Calculated properties

Within rev-vdW-DF2, TiCl* → Ti* + Cl* on Al-terminated Al3Ti(110) with 5.7 Al(CH3)/nm² precoverage (simulation cell of 1.4 nm² in the surface plane) (remark: this method missed its lab check on clean surfaces' barriers; the layer has a lower arrangement that the search missed; the search may have missed a lower arrangement of the layer; no saddle, and the path may rise further) is found to have a proposed-path barrier height above the adsorbed initial state of 1.00 eV.
the reaction Zn(C2H5)* → Zn* + C2H5* on Pt(111) was studied in rev-vdW-DF2 (remark: this method missed its lab check; no saddle, as the path falls straight to the products), where its proposed-path barrier height above the adsorbed initial state equals 0.14 eV.
the elementary step AlFI2* + * → AlFI* + I* on NiAl(100) with Al termination was studied in RPBE//rev-vdW-DF2 (remark: no saddle, as the path falls straight to the products; the top lies below the separated reactants or products), where its proposed-path barrier height above the adsorbed initial state equals -0.05 eV and its apparent activation energy along the proposed path, relative to the reactant in the gas phase equals -2.09 eV.
MoOCl4* → MoOCl3* + Cl* on Si-terminated Mo3Si(110) with 8.9 Si/nm² preadsorbed (simulation cell of 1.35 nm² in the surface plane) was studied in optB88-vdW//rev-vdW-DF2 (remark: the same calculation in rev-vdW-DF2 missed its lab check on clean surfaces' barriers; an adsorbed state may be short-lived; it may split as it lands; no saddle, as the path falls straight to the products; the top lies below the separated reactants or products), where its proposed-path barrier height above the adsorbed initial state equals -0.01 eV.
NbI5* → NbI4* + I* on Si-terminated NbSi2(10-12) with 13.7 Si/nm² preadsorbed (simulation cell of 1.53 nm² in the surface plane) was studied in rev-vdW-DF2 (remark: this method missed its lab check on clean surfaces' barriers; the surface itself rearranges; the layer has a lower arrangement that the search missed; the barrier may be too high, as the path starts above the reactants' lowest state; no saddle was found on the path), where its proposed-path barrier height above the adsorbed initial state equals 0.31 eV.
dissociation of adsorbed SiH4 into adsorbed SiH3 and adsorbed H on Ni-terminated δ-Ni2Si(100), axes ordered b < a < c, at a CH2CHCH2 precoverage of 2.9 nm⁻² (simulation cell of 1.05 nm² in the surface plane) was studied in rev-vdW-DF2 (remark: this method missed its lab check on clean surfaces' barriers; the layer rearranges into a higher form than its reference, and a lower one may exist; no saddle was found on the path), where its proposed-path barrier height above the adsorbed initial state equals 0.04 eV, its proposed-path E_max relative to infinitely separated product adsorbates equals 0.17 eV, its apparent activation energy along the proposed path, relative to the reactant in the gas phase equals -1.23 eV and its E_top − E_top(clean surface) for the proposed reaction path, both vs. gas phase equals 0.37 eV.
Within rev-vdW-DF2, the bond-breaking step O3* → O2* + oxygen adatom on ruthenium (0001) with a preadsorbed PF3 density of 2.9 nm⁻² (simulation cell of 1.02 nm² in the surface plane) (remark: this method missed its lab check on clean surfaces' barriers; an adsorbed state may be short-lived; only a state on top of the layer, and a chemisorbed one may have been missed; it may split as it lands; no saddle was found on the path) is found to have a proposed-path barrier height above the adsorbed initial state of 0.05 eV.
the reaction RhCl* → Rh* + Cl* on Si-terminated MnP-type RhSi(011) (axes b < a < c) precovered with 7.6 Cl per nm² (1.58 nm² cell) was studied in rev-vdW-DF2 (remark: this method missed its lab check on clean surfaces' barriers; the surface itself rearranges; the layer rearranges into a higher form than its reference, and a lower one may exist; the barrier may be too high, as the path starts above the reactants' lowest state; no saddle, and the path may rise further), where its proposed-path barrier height above the adsorbed initial state equals 2.59 eV.
Within rev-vdW-DF2, the reaction SiBr3I* → SiBr3* + I* on Si/Ti-terminated C54-TiSi2(131) (axes a < b < c) (remark: this method missed its lab check; an adsorbate has partly split; it probably has a faster way to split; no saddle, as the path falls straight to the products; the top lies below the separated reactants or products) is found to have a proposed-path barrier height above the adsorbed initial state of -0.08 eV.
Within RPBE//rev-vdW-DF2, the reaction SiH2I2* → SiHI2* + H* on Si-terminated TaSi2(10-12) precovered with 3.9 N(CH3)2 per nm² (1.53 nm² cell) (remark: an adsorbed state may be short-lived; it may split as it lands; the layer rearranges into a higher form than its reference, and a lower one may exist; the barrier may be far too high, as the top wasn't joined to the reactant; no saddle, as the path falls straight to the products; the reactant is unbound in this method, so this means little) is found to have a proposed-path barrier height above the adsorbed initial state of 1.70 eV.
the dissociation of adsorbed Al(CH3CH(CH2)CH3)(Cp) into adsorbed Al(Cp) and CH3CH(CH2)CH3 fragments on the Al/Ru-terminated RuAl(110) surface was studied in rev-vdW-DF2 (remark: this method missed its lab check; an adsorbate's ring lies on the surface, and has nearly left its metal; the barrier may be far too high, as the top wasn't joined to the reactant; no saddle, as the path falls straight to the products), where its proposed-path barrier height above the adsorbed initial state equals 0.74 eV.
the reaction CoCp(CO)2* → CoCp(CO)* + CO* on Co/Si-terminated CoSi(100) precovered with 20.5 Co per nm² (simulation cell of 1.56 nm² in the surface plane) was studied in rev-vdW-DF2 (remark: this method missed its lab check on clean surfaces' barriers; a pose with a barely broken bond is lower; an adsorbate's ring lies on the surface, and has nearly left its metal; an adsorbed state may be short-lived; it may split as it lands; no saddle was found on the path), where its proposed-path barrier height above the adsorbed initial state equals 0.00 eV.
dissociation of adsorbed Si2H6 into 2 adsorbed SiH3 on Mo(110) at a F precoverage of 7.1 nm⁻² (simulation cell of 1.12 nm² in the surface plane) was studied in rev-vdW-DF2 (remark: this method missed its lab check on clean surfaces' barriers; the layer rearranges into a higher form than its reference, and a lower one may exist; an adsorbate has partly split; an adsorbed state may be short-lived; it may split as it lands; no saddle, and the path may rise further), where its proposed-path barrier height above the adsorbed initial state equals 0.31 eV.
SiBrI* → SiI* + Br* on the Mo/Si-terminated (110) surface of tetragonal MoSi2 was studied in RPBE//rev-vdW-DF2 (remark: no saddle, as the path falls straight to the products), where its proposed-path barrier height above the adsorbed initial state equals 0.06 eV.
Within RPBE//rev-vdW-DF2, SiH2Br* dissociation into SiH2* + Br* on ScSi(010) (Sc/Si termination, c < a < b setting) (remark: a bond is so stretched that an adsorbate may be little more than its pieces; no saddle was found on the path) is found to have a proposed-path barrier height above the adsorbed initial state of 0.00 eV.
the reaction Ir(C2H4)2(acac)* → Ir(C2H4)2* + acac* on Ir(211) precovered with 4.4 Al per nm² (1.82 nm² cell, acac: acetylacetonate) was studied in RPBE//rev-vdW-DF2 (remark: an adsorbed state may be short-lived; the barrier may be far too high, as the path may not begin at the reactant's lowest pose; no saddle was found on the path), where its proposed-path barrier height above the adsorbed initial state equals 0.19 eV.
Within r2SCAN+rVV10//rev-vdW-DF2, the reaction Ru(CO)2* → Ru(CO)* + CO* on Ru/Si-terminated CsCl-type RuSi(110) precovered with 8.2 SiCl per nm² (simulation cell of 0.97 nm² in the surface plane) (remark: the same calculation in rev-vdW-DF2 missed its lab check on clean surfaces' barriers; the surface itself rearranges; the layer rearranges into a higher form than its reference, and a lower one may exist; the layer has a lower arrangement that the search missed; the barrier may be too high, as the path starts above the reactants' lowest state; the search may have missed a lower arrangement of the layer; the layer is metastable; no saddle was found on the path) is found to have a proposed-path barrier height above the adsorbed initial state of 0.54 eV.
Al(CH3)2Cl* → Al(CH3)2* + Cl* on Al/Ir-terminated IrAl(110) with 7.8 Cl/nm² preadsorbed (simulation cell of 1.02 nm² in the surface plane) was studied in RPBE//rev-vdW-DF2 (remark: the surface itself rearranges; the layer rearranges into a higher form than its reference, and a lower one may exist; an adsorbed state may be short-lived; it may split as it lands; no saddle was found on the path; the reactant is unbound in this method, so this means little), where its proposed-path barrier height above the adsorbed initial state equals 1.18 eV.
bond cleavage in Mo(NH2)I4* yielding Mo(NH2)I3* and I* on the Mo/N-terminated (001) facet of β-phase Mo2N was studied in RPBE//rev-vdW-DF2 (remark: close to its periodic image, so may depend on the cell's size; no saddle, as the path falls straight to the products; the top lies below the separated reactants or products), where its proposed-path barrier height above the adsorbed initial state equals -0.11 eV.
Within r2SCAN+rVV10//rev-vdW-DF2, the reaction Co(CO)4* → Co(CO)3* + CO* on Si-terminated CoSi2(111) precovered with 3.6 CO per nm² (simulation cell of 1.12 nm² in the surface plane) (remark: the same calculation in rev-vdW-DF2 missed its lab check on clean surfaces' barriers; the barrier may be far too high, as the top wasn't joined to the reactant; no saddle, as the path falls straight to the products) is found to have a proposed-path barrier height above the adsorbed initial state of 0.57 eV and an apparent activation energy along the proposed path, relative to the reactant in the gas phase of -1.32 eV.
the reaction Cu(CH3N(CH2)CH2CH(CH3)O)(dmap)* → Cu(dmap)* + CH3N(CH2)CH2CH(CH3)O* on Al/Cu-terminated θ-CuAl2(101) (dmap: 1-dimethylamino-2-propoxide) was studied in RPBE//rev-vdW-DF2 (remark: the surface itself rearranges; no saddle was found on the path), where its proposed-path barrier height above the adsorbed initial state equals 0.03 eV.